Simulation summary

| crystal | symmetry | system | theory | remark | result | lab value |
|---|---|---|---|---|---|---|
| Ga₄AlP₄Sb | Imm2, #44 | -3% (001) biaxial strain | DFT (LDA) | - | V/N 20 Å³ per atom | - |
| InGa₅AlAs₇ | R3m, #160 | - | hybrid DFT (HSE06) | - | calculated electronic band gap 1.1 eV | - |
| Zn₆S₅Te | Cm, #8 | +1% [010] uniaxial strain | PET-OMat-S (machine-learned potential) | - | E(ε) − E(0) 0.550 meV/atom; tension-positive uniaxial stress 0.798 GPa | - |
| BaSnF4 | P4/mmm | - | hybrid DFT (HSE06) | doubtful: it includes the strain energy of another functional's geometry | formation energy per atom -3.1 eV/atom | - |
| TaTiMo2 | C2/m | - | SevenNet-0 (machine-learned potential) | - | V/N 17 Å³ per atom | - |
| Sc₅RuAl₄ | P4/mmm, #123 | - | rev-vdW-DF2 | doubtful: it includes the strain energy of another functional's geometry | formation energy per atom -0.5 eV/atom | - |
| ordered GaAs₀.₅Sb₀.₅ | P3m1, #156 | at a pressure of 8 GPa | DFT (r2SCAN) | without LO-TO splitting | top zone-centre optical mode 290 cm⁻¹ | - |
| Y₃Hg₂In | P4/mmm, #123 | - | r²SCAN+SOC | - | electronic DOS in a window of about ±0.4 eV centered on the Fermi energy 0.706 states/eV per atom | - |
| AtCl₃ | Cmc2₁, #36 | - | rVV10 | - | V/N 31 Å³ per atom | - |
| Hf₃TaC₄ | Cmmm, #65 | - | hybrid DFT (HSE06) | without LO-TO splitting | top zone-centre optical mode 743 cm⁻¹ | - |
| SrMgZnN₂ | I4mm, #107 | - | HSE12s | - | calculated electronic band gap 0.9 eV | - |
| In₄GaP₄As | Imm2, #44 | - | hybrid DFT (HSE06) | - | calculated electronic band gap 1.2 eV | - |
| V3CrMo | Cmcm | - | r²SCAN-L | - | V/N 13 Å³ per atom | - |
| Li₃H₃I₂ClBr₃ | Cm, #8 | +1% (001) biaxial strain | DFT (r2SCAN) | - | length of lattice vector a 7.351 Å; lattice constant b 12.89 Å; length of lattice vector c 7.553 Å; calculated density 2.908 g/cm^3; average distance from each atom to its closest neighbor 2.004 Å; minimum distance from Br to its nearest neighbors 2.416 Å | - |
| HgGa₄Sb₄Te | R3m, #160 | -2% [11-20] uniaxial strain | DFT (r2SCAN) | - | mean ε_trans 0.471 % | - |
| Pb₆SnSe₇ | R-3m, #166 | - | DFT (r2SCAN) | doubtful | CBM effective mass 0.15 m₀ | - |
| PdNiIn₂ | Fm-3m, #225 | - | hybrid DFT (HSE06) | - | electronic DOS in a window of about ±0.2 eV centered on the Fermi energy 0.291 states/eV per atom; mean Fermi velocity ⟨vF⟩ 11.86 10⁵ m/s; Hill shear modulus 38.75 GPa; polycrystalline Young's modulus (Hill) 105.8 GPa; C11 158.5 GPa; C12 116.6 GPa | - |
| PdAuIn₂ | P4/mmm, #123 | at a pressure of 15 GPa | DFT (r2SCAN) | - | V/N 17 Å³ per atom | - |
| Mg₃Mn₃Se₄Te₂ | P3m1, #156 | - | DFT-PBEsol | not the ground state | bulk modulus 44 GPa | - |
| CsKLi₂ZrTe₄ | P2, #3 | - | DFT (r2SCAN) | - | formation energy per atom -1.2 eV/atom | - |
| Ti₆PtAs₂ | P-62m, #189 | - | DFT-PBEsol | - | C33 210.3 GPa; C44 95.38 GPa; Poisson's ratio νH in the Hill approximation 0.283; longitudinal acoustic velocity (polycrystalline average) 5.939 km/s; transverse sound velocity vt of the polycrystalline aggregate 3.269 km/s; Debye temperature from elastic constants 431.5 K | - |
| RhTi₃ | Pm-3m, #221 | - | DFT-PBEsol | without LO-TO splitting | top zone-centre optical mode 295 cm⁻¹ | - |
| Si₅CGe₄ | I-4m2, #119 | strained +2.4% in shear between [110] and [001] | HSE03 | - | E(ε) − E(0) 2.786 meV/atom; σ_shear 1.980 GPa | - |
| Ru₂NiAl₃ | P4/mmm, #123 | using the Ru₂RhAl₃ cell parameters | PBEsol+DMFT | - | largest local d moment surviving at long times in the paramagnet 0.092 μ_B; maximum short-time (τ = 0) d-shell moment 1.383 μ_B; mass enhancement factor 1.177 | - |
| Fr₂TlScCl₆ | Fm-3m, #225 | - | r²SCAN+SOC | - | formation energy per atom -2.2 eV/atom | - |
| CaHfN2 | R-3m | - | PET-OMAD-S (machine-learned potential) | - | V/N 13 Å³ per atom | - |
| TaMo₂ | Cmcm, #63 | - | DFT-PBEsol | - | lowest zone-center optical phonon frequency (negative if imaginary) 124.2 cm⁻¹; λ 0.275; electronic mean free path ℓ at 300 K 16.21 nm | - |
| IrGe | P4/nmm, #129 | using the NiGe cell parameters | DFT-PBEsol | - | electronic DOS in a window of about ±0.2 eV centered on the Fermi energy 0.736 states/eV per atom; mean Fermi velocity ⟨vF⟩ 4.372 10⁵ m/s; directionally averaged bare plasma frequency 6.076 eV; ħω_p,ab 6.458 eV; c-axis unscreened plasma energy 5.230 eV; direction-averaged ρλ 7.197 10⁻¹⁶ Ω m² | - |
| CuGaSeS | I2₁2₁2₁, #24 | - | hybrid DFT (HSE06) | - | calculated electronic band gap 1.8 eV | CuGaSeS (I-42d): optical gap = 1.92 eV (temperature not clearly stated, probably 77 K, absorption) |
| MgCdSn2O6 | Pm | - | DFT (r2SCAN) | - | orientationally averaged electronic relative permittivity εr,∞ 3.589; isotropically averaged refractive index n(λ → ∞) 1.895 | - |
| TiMoAl₂ | Imm2, #44 | - | r²SCAN+D3(BJ)-ATM | - | formation energy per atom -0.3 eV/atom | - |
| MgAs₂ | Pna2₁, #33 | - | optPBE-vdW | - | formation energy per atom -0.3 eV/atom | - |